When the Cu monomer on Ru(0001) with a quarter of the first-layer atoms replaced by Mo is calculated with r²SCAN+rVV10 (remark: not checked against measurements; the added element's arrangement is assumed), the hopping barrier along the easiest diffusion direction is 0.233 eV.
When one Mo adatom on 0.25 ML S/Cu(111) is calculated with RPBE (remark: not checked against measurements; the added element's arrangement is assumed), the hopping barrier along the easiest diffusion direction is 1.577 eV.